- Rh [Fm-3m, cubic], (111) cleavage through a layer of substitutional Si on Rh sites, Si coverage 4.0 atoms nm⁻² or 1 per 4 primitive 1×1 cells, no net cell charge, cleavage through a 2.19 Å interlayer gap: r2SCAN (remark: this method missed its lab check) change in relaxed ideal work of fracture per Si atom (energy at the new surface minus that in the bulk, negative if embrittling) -0.46 eV, change in relaxed work of separation ΔW_sep/W_sep,0 relative to the pure crystal -6.5 %